DFT results

crystal  case  method  remark  integrated IR absorption intensity per cell, polarised along the surface normal [km/mol]
α-cristobalite SiO2(101) with 4.9 single silanols per nm²  band of the symmetric C-H stretch of CH3 bonded to Si (3 modes per cell) at the reacting site before the step O-SiMe3* + ZrCl4 → O-ZrCl3* + SiMe3Cl (earlier: SiMe3(NMe2) binds at O-H and loses NMe2 as HNMe2), 1.6 nm² cell  rev-vdW-DF2  not checked against measurements  2.5